DFT results

At the r²SCAN level, an O atom (bonded to 1 In, 1 Ga and 2 Zn; 3.68 Å from the defect) at interstitial H (charge -1; as a hydroxyl; nearest metals Zn at 2.5 Å, Ga at 2.7 Å, In at 2.9 Å, Ga at 3.3 Å and Ga at 3.6 Å) in low-density amorphous InGaZnO4 (5.24 g/cm³) (remark: such values missed their lab check; a learned potential made the glass; metals trap two of the electrons, and in HSE06 such forms are almost never as stable as charge +1; includes a lasting rearrangement of the glass) shows a ¹⁷O QCC (C_Q) of 3.08 MHz and a η (EFG) of 0.29.
At the r²SCAN+rVV10 level, the reaction C3H7Cl2Si* + H2O → C3H8Cl2OSi + H* at a full inhibitor layer of trichloro(propyl)silane (bound by Si(nPr)Cl3 + H* → SiC3H7Cl2* + HCl; 2.6 per nm²) on amorphous Si3N4 with 4.3 NH2 and 4.3 NH per nm² (1.16 nm² cell) (remark: this method missed its lab check on layers' densities and losses; its edge-sharing tetrahedra may be unusually reactive; one patch of a glass that a learned potential made; the slab has a lower form) shows a reaction energy to the adsorbed products, relative to the separated reactants of -0.66 eV, an E(separated products) − E(separated reactants) of 0.12 eV and a gaseous product desorption energy of 0.78 eV.